## TiPtZnIn (F-43m), using the TiNiZnIn cell parameters
DFT-r2SCAN results
average nearest-neighbor distance ⟨dNN⟩: 2.692 Å
average distance from the Pt site to its 8 nearest neighbors: 2.692 Å

## hexagonal CdS, +0.75% shear, axes [0001] and [1-100]
DFT-r2SCAN results
average nearest-neighbor distance ⟨dNN⟩: 2.547 Å
shortest Cd–X distance (X in the first shell): 2.546 Å
longest Cd–neighbour distance in the first coordination sphere: 2.552 Å

## TiPtPdZn (I-4m2), using the ScPtPdZn cell parameters
DFT-r2SCAN results
average nearest-neighbor distance ⟨dNN⟩: 2.761 Å
average distance from the Ti site to its 12 nearest neighbors: 2.813 Å

## Na2BaSnCl6 (R3), on the lattice of Na2SrSnCl6
DFT-HSE06 results
average nearest-neighbor distance ⟨dNN⟩: 2.770 Å
average distance from the Ba site to its 6 nearest neighbors: 3.066 Å